Computed values

Task: estimate the hybrid DFT (HSE06) result for As on Si's site next to P on C's site in 4H-SiC (P63mc) (on the hexagonal site of C and the quasi-cubic site of Si, net spin 0 μB at charge +2 and 1 μB at charge +1, in a metastable form at charge +2) (remark: the same atoms are lower as another defect; one charge is never the lowest (negative U); the pair isn't bound at some charges).
Answer: mass-weighted structural difference ΔQ = (Σ mi ΔR_i²)^½ between charge states +2 and +1 2.24 amu^½ Å and largest shift in atomic position between the relaxed +2 and +1 charge states 0.23 angstrom

Task: estimate the HSE06+D3(BJ) result for interstitial H near the interface of amorphous Al2O3 on SnO(001) (5.3 Å into SnO from interface 2, bonded to 1 O in charge state +1 and to 2 Sn in charge state -1) (remark: one site in one model; one charge is only metastable; this method missed its lab check; includes rebonding).
Answer: mass-weighted atomic displacement on charge capture or emission, ΔQ (+1/-1) 12.1 amu^½ Å